Calculated properties

compound & symmetry & system & theory & remark & result \\
\hline
Hf4 Pd1 Pt1 & P4/mmm, no. 123 & - & r2SCAN & - & volume 19.3 Å³/atom \\
Br3 Rb1 V1 & P63/mmc, no. 194 & - & HSE06 & not the ground state & calculated band gap 3.26 eV \\
InAl3P4 & Pmm2 & - & r²SCAN+D3(BJ)-ATM & - & volume 21.5 Å³/atom \\
Br6 In2 Ra1 & R3, no. 146 & - & PET-MAD-S 1.6+D3(BJ) (machine-learned potential) & - & elastic constant C11 15.19 GPa; elastic constant C12 8.40 GPa; elastic constant C13 4.75 GPa; elastic constant C33 19.58 GPa; elastic constant C44 1.78 GPa \\
BeZnTe2 & P-4m2 & - & PBEsol & - & lowest optical phonon at the zone centre (negative if imaginary) 71.64 cm⁻¹; mean electronic relative permittivity 8.315; long-wavelength refractive index (mean over directions) 2.884 \\
B2 Co1 Ni1 Sc1 & I-4m2, no. 119 & - & SevenNet-0 (machine-learned potential) & - & lowest optical phonon at the zone centre (negative if imaginary) 141.1 cm⁻¹ \\
Cd1 Na2 Se4 Si1 & I-4, no. 82 & - & PBEsol & - & elastic constant C13 26.31 GPa; elastic constant C33 22.68 GPa; elastic constant C44 13.60 GPa; Poisson's ratio (Hill average) 0.388; longitudinal speed of sound in a polycrystal 3.003 km/s; transverse speed of sound in a polycrystal 1.286 km/s \\
T′-lanthanum cuprate & I4/mmm, no. 139 & (110) biaxial strain, ε = +2% & PET-MAD-S 1.6 (machine-learned potential) & - & lowest optical phonon at the zone centre (negative if imaginary) 107.5 cm⁻¹ \\
Hg3NCl3 & Pm & - & PBEsol & - & calculated smallest direct gap 0.713 eV \\
ordered Ga0.4In0.6N & R3m, no. 160 & - & r²SCAN+D3(BJ)-ATM & - & electron effective mass 0.05 m_e \\
Cs4 K1 Rb3 Te4 & P-43m, no. 215 & - & GW (G0W0@HSE06) & - & calculated band gap 3.37 eV \\
Ca2 Hf1 P2 Sb2 Zr1 & P2/m, no. 10 & - & r2SCAN & - & formation energy -1.10 eV/atom \\